First-principles data

a-In–Ga–Zn–O with cation ratio In:Ga:Zn = 10:1:1, In atom (bonded to 5 O; 2.89 Å from the defect) at interstitial H (charge -1; as H on metal; nearest metals Ga at 1.6 Å, In at 2.9 Å, In at 3.1 Å, Zn at 3.2 Å and In at 3.3 Å) / LAK on r2SCAN geometries (remark: such values missed their lab check, which had only other elements; a learned potential made the glass; the structure isn't a minimum in HSE06; usually not the lowest form at this charge) / ¹¹⁵In C_Q: 287 MHz
amorphous In-Ga-O with In:Ga = 2:1, In atom (bonded to 6 O at 2.08 to 2.39 Å), defect-free quenched configuration #3 / r2SCAN with semicore states (remark: such values missed their lab check, which had only other elements; a learned potential made the glass) / ¹¹⁵In C_Q: -129 MHz
amorphous In-Zn-O with In:Zn = 5:1, In atom (bonded to 6 O at 2.12 to 2.30 Å), defect-free quenched configuration #6 / r2SCAN with semicore states (remark: such values missed their lab check, which had only other elements; a learned potential made the glass) / ¹¹⁵In C_Q: 142 MHz
a-In–Ga–Zn–O with cation ratio In:Ga:Zn = 2:1:3, In atom (bonded to 5 O; to 6 O without the defect; 2.50 Å from the defect) at an O vacancy (charge 0; the missing O was bonded to 2 In and 2 Zn; nearest metals Zn at 1.4 Å, In at 1.8 Å, Zn at 1.9 Å, In at 2.5 Å and In at 3.5 Å) / r2SCAN (remark: such values missed their lab check, which had only other elements; a learned potential made the glass) / ¹¹⁵In C_Q: 160 MHz / quadrupolar asymmetry parameter ηQ: 0.72
amorphous In-Ga-O with In:Ga = 3:1, In atom (bonded to 6 O; 3.96 Å from the defect) at interstitial H (charge +1; as a hydroxyl; nearest metals In at 2.5 Å, In at 2.7 Å, In at 2.9 Å, In at 3.0 Å and In at 3.1 Å) / HSE06 on r2SCAN geometries (remark: such values missed their lab check, which had only other elements; a learned potential made the glass) / ¹¹⁵In C_Q: -149 MHz
amorphous In-Zn-O with In:Zn = 2:1, In atom (bonded to 6 O; 3.00 Å from the defect) at an O vacancy holding two H (charge 0; as two H on metals; the missing O was bonded to 4 In; nearest metals In at 1.9 Å, In at 2.1 Å, In at 2.4 Å, In at 2.6 Å and In at 3.4 Å) / r2SCAN (remark: such values missed their lab check, which had only other elements; a learned potential made the glass) / ¹¹⁵In C_Q: 150 MHz / quadrupolar asymmetry parameter ηQ: 0.84
a-In–Ga–Zn–O with cation ratio In:Ga:Zn = 3:2:1, In atom (bonded to 5 O; to 6 O without the defect; 2.88 Å from the defect) at an O vacancy holding two H (charge 0; as two H on metals; the missing O was bonded to 2 In and 2 Ga; nearest metals Ga at 1.6 Å, Ga at 1.9 Å, In at 2.9 Å, In at 3.4 Å and In at 3.5 Å) / LAK on r2SCAN geometries (remark: such values missed their lab check, which had only other elements; a learned potential made the glass; includes a lasting rearrangement of the glass) / ¹¹⁵In C_Q: -189 MHz
amorphous In-Ga-Zn oxide (In:Ga:Zn = 2:1:1), In atom (bonded to 5 O; to 6 O without the defect; 2.66 Å from the defect) at an O vacancy holding two H (charge +2; as one H on metal and a hydroxyl; the missing O was bonded to 1 In, 2 Ga and 1 Zn; nearest metals Ga at 1.7 Å, Zn at 2.0 Å, In at 2.2 Å, Ga at 2.9 Å and In at 3.8 Å) / HSE06 on r2SCAN geometries (remark: such values missed their lab check, which had only other elements; a learned potential made the glass) / ¹¹⁵In C_Q: -217 MHz
amorphous In-Zn-O with In:Zn = 1:3, In atom (bonded to 6 O at 2.03 to 2.30 Å), defect-free quenched configuration #7 / r2SCAN with semicore states (remark: such values missed their lab check, which had only other elements; a learned potential made the glass) / ¹¹⁵In C_Q: 214 MHz
amorphous In-Zn-O with In:Zn = 1:1, In atom (bonded to 6 O; 3.56 Å from the defect) at an O vacancy holding two H (charge +2; as one H on metal and a hydroxyl; the missing O was bonded to 2 In and 2 Zn; nearest metals Zn at 1.9 Å, In at 2.1 Å, Zn at 2.6 Å, In at 3.0 Å and In at 3.6 Å) / HSE06 on r2SCAN geometries (remark: such values missed their lab check, which had only other elements; a learned potential made the glass) / ¹¹⁵In C_Q: -290 MHz
amorphous InGaZnO4 quenched at 3 K/ps, In atom (with a share of the trapped electrons; neighbours O at 2.09, 2.15, 2.29 and 2.33 Å; nearest metal In at 2.67 Å; 3.69 Å from the defect) at interstitial H (charge -1; as a hydroxyl; nearest metals Ga at 2.4 Å, Zn at 2.4 Å, In at 2.5 Å, In at 2.8 Å and Ga at 3.3 Å) / LAK on r2SCAN geometries (remark: such values missed their lab check, which had only other elements; a learned potential made the glass; it may ionize in a larger cell; metals trap two of the electrons, and in HSE06 such forms are almost never as stable as charge +1; includes a lasting rearrangement of the glass) / ¹¹⁵In C_Q: 368 MHz / quadrupolar asymmetry parameter ηQ: 0.78
a-In–Ga–Zn–O with cation ratio In:Ga:Zn = 5:1:6, In atom (bonded to 6 O; to 5 O without the defect; 3.92 Å from the defect) at an O vacancy holding two H (charge 0; as two H on metals; the missing O was bonded to 1 In and 2 Zn; nearest metals Zn at 1.9 Å, In at 2.1 Å, Zn at 2.1 Å, Zn at 2.8 Å and Zn at 3.0 Å) / LAK on r2SCAN geometries (remark: such values missed their lab check, which had only other elements; a learned potential made the glass; includes a lasting rearrangement of the glass) / ¹¹⁵In C_Q: -303 MHz
a-In–Ga–Zn–O with cation ratio In:Ga:Zn = 3:1:2, In atom (bonded to 6 O; 3.68 Å from the defect) at interstitial H (charge -1; as a hydroxyl; nearest metals Ga at 2.3 Å, Zn at 2.6 Å, In at 2.7 Å, Ga at 2.8 Å and In at 2.8 Å) / r2SCAN (remark: such values missed their lab check, which had only other elements; a learned potential made the glass; it may ionize in a larger cell; metals trap two of the electrons, and in HSE06 such forms are almost never as stable as charge +1; the sign means little, as η is near 1) / ¹¹⁵In C_Q: -175 MHz / quadrupolar asymmetry parameter ηQ: 1
amorphous In-Ga-Zn oxide (In:Ga:Zn = 2:3:1), In atom (with a share of the trapped electrons; neighbours O at 2.12, 2.23, 2.36 and 2.37 Å; nearest metal Zn at 2.66 Å; 3.88 Å from the defect) at an O vacancy with one H 6.0 Å away (charge -1; as H on metal; the missing O was bonded to 1 In and 2 Ga; the metals nearest to the vacant site are In at 2.0 Å, Zn at 2.3 Å, Ga at 2.5 Å, Ga at 3.0 Å and In at 3.1 Å) / r2SCAN (remark: such values missed their lab check, which had only other elements; a learned potential made the glass; it may ionize in a larger cell; metals trap two of the electrons, and in HSE06 such forms are almost never as stable as charge +1) / ¹¹⁵In C_Q: -224 MHz / quadrupolar asymmetry parameter ηQ: 0.63
amorphous In2O3 (a-In2O3), In atom (neighbours O at 2.04, 2.07, 2.19, 2.19 and 2.30 Å; nearest metal In at 3.01 Å; 3.29 Å from the defect) at an O vacancy (charge +2; the missing O was bonded to 3 In; nearest metals In at 2.3 Å, In at 2.4 Å, In at 3.3 Å, In at 3.4 Å and In at 4.0 Å) / HSE06 on r2SCAN geometries (remark: such values missed their lab check, which had only other elements; a learned potential made the glass; includes a lasting rearrangement of the glass) / ¹¹⁵In C_Q: 302 MHz / quadrupolar asymmetry parameter ηQ: 0.83
a-In–Ga–Zn–O with cation ratio In:Ga:Zn = 2:1:2, In atom (bonded to 6 O at 2.04 to 2.30 Å), defect-free quenched configuration #5 / LAK on r2SCAN geometries (remark: such values missed their lab check, which had only other elements; a learned potential made the glass) / ¹¹⁵In C_Q: -144 MHz
a-In–Ga–Zn–O with cation ratio In:Ga:Zn = 3:1:1, In atom (bonded to 6 O; 3.54 Å from the defect) (the lower in coupling of 2 such) at an O vacancy with one H 2.1 Å away (charge -1; as H on metal; the missing O was bonded to 1 In and 3 Zn; the metals nearest to the vacant site are Zn at 1.6 Å, Zn at 1.9 Å, In at 2.0 Å, Zn at 2.7 Å and Zn at 3.3 Å) / HSE06 on r2SCAN geometries (remark: such values missed their lab check, which had only other elements; a learned potential made the glass; it may ionize in a larger cell; metals trap two of the electrons, and in HSE06 such forms are almost never as stable as charge +1) / ¹¹⁵In C_Q: 166 MHz
amorphous In-Zn-O with In:Zn = 1:2, In atom (bonded to 6 O; 3.63 Å from the defect) at two interstitial H from a split H2 (charge 0; as one H on metal and a hydroxyl; the metals nearest to either H are Zn at 1.6 Å, Zn at 2.4 Å, Zn at 2.4 Å, Zn at 2.5 Å and In at 2.6 Å) / r2SCAN (remark: such values missed their lab check, which had only other elements; a learned potential made the glass) / ¹¹⁵In C_Q: 200 MHz / quadrupolar asymmetry parameter ηQ: 0.39
a-In–Ga–Zn–O with cation ratio In:Ga:Zn = 4:1:1, In atom (bonded to 6 O; 2.97 Å from the defect) (the lower in coupling of 2 such) at interstitial H (charge -1; as a hydroxyl; nearest metals Zn at 2.4 Å, In at 2.5 Å, Zn at 2.7 Å, In at 2.8 Å and In at 3.0 Å) / LAK on r2SCAN geometries (remark: such values missed their lab check, which had only other elements; a learned potential made the glass; it may ionize in a larger cell; metals trap two of the electrons, and in HSE06 such forms are almost never as stable as charge +1) / ¹¹⁵In C_Q: -153 MHz
a-In–Ga–Zn–O with cation ratio In:Ga:Zn = 1:1:2, In atom (bonded to 5 O and 1 H; to 5 O without the defect; 1.87 Å from the defect) at interstitial H (charge -1; as H on metal; nearest metals Ga at 1.7 Å, In at 1.9 Å, Zn at 2.8 Å, Zn at 2.9 Å and Zn at 3.2 Å) / LAK on r2SCAN geometries (remark: such values missed their lab check, which had only other elements; a learned potential made the glass; usually not the lowest form at this charge; the sign means little, as η is near 1) / ¹¹⁵In C_Q: -244 MHz
amorphous In-Ga-O with In:Ga = 1:1, In atom (bonded to 4 O; to 5 O without the defect; 2.47 Å from the defect) at an O vacancy (charge +2; the missing O was bonded to 1 In and 2 Ga; nearest metals Ga at 2.2 Å, Ga at 2.3 Å, In at 2.5 Å, Ga at 2.8 Å and Ga at 3.6 Å) / HSE06 on r2SCAN geometries (remark: such values missed their lab check, which had only other elements; a learned potential made the glass) / ¹¹⁵In C_Q: -153 MHz
a-In–Ga–Zn–O with cation ratio In:Ga:Zn = 1:2:1, In atom (bonded to 4 O; to 5 O without the defect; 2.87 Å from the defect) at an O vacancy (charge 0; the missing O was bonded to 1 In, 1 Ga and 1 Zn; nearest metals Ga at 1.7 Å, Zn at 1.7 Å, In at 2.9 Å, Ga at 3.1 Å and Ga at 3.2 Å) / HSE06 on r2SCAN geometries (remark: such values missed their lab check, which had only other elements; a learned potential made the glass; includes a lasting rearrangement of the glass; the sign means little, as η is near 1) / ¹¹⁵In C_Q: 189 MHz
amorphous In-Ga-O with In:Ga = 1:5, In atom (bonded to 5 O at 2.06 to 2.41 Å), defect-free quenched configuration #4 / r2SCAN with semicore states (remark: such values missed their lab check, which had only other elements; a learned potential made the glass) / ¹¹⁵In C_Q: 148 MHz
amorphous In-Ga-Zn oxide (In:Ga:Zn = 1:4:1), In atom (bonded to 6 O; to 5 O without the defect; 3.77 Å from the defect) at interstitial H (charge -1; as H on metal; nearest metals Ga at 1.8 Å, In at 1.9 Å, Ga at 2.8 Å, Ga at 3.0 Å and Zn at 3.2 Å) / HSE06 on r2SCAN geometries (remark: such values missed their lab check, which had only other elements; a learned potential made the glass; usually not the lowest form at this charge) / ¹¹⁵In C_Q: 446 MHz